DFT results

glassy Hf-Nb-La-Ba-O (cation ratio Hf:Nb:La:Ba = 48:22:20:10) by r²SCAN+rVV10 (remark: a learned potential made the glass) -> Cahill-Pohl minimum thermal conductivity at 300 K 0.80 W m-1 K-1, high-temperature minimum thermal conductivity (Cahill model) 0.87 W m-1 K-1, longitudinal acoustic velocity 4.49 km/s, transverse sound velocity 2.33 km/s
glassy Te-Sb (31 at.% Sb, balance Te) by r²SCAN+rVV10 (remark: a learned potential made the glass; its conductivities tend to be high) -> Cahill-Pohl minimum thermal conductivity at 300 K 0.23 W m-1 K-1, high-temperature minimum thermal conductivity (Cahill model) 0.23 W m-1 K-1, longitudinal acoustic velocity 2.19 km/s, transverse sound velocity 1.16 km/s
glassy Si0.813N0.187:H (9 at.% H, mass density 2.413 g cm⁻³) by r²SCAN+rVV10 (remark: a learned potential made the glass; this method failed its lab check; its conductivities tend to be low) -> vibrational thermal conductivity at 600 K in the Allen–Feldman model 0.788 W m-1 K-1
amorphous Sn69Ga25In6 oxide by r²SCAN with HSE06's shift (remark: a learned potential made the glass) -> refractive index at a wavelength of 633 nm 2.050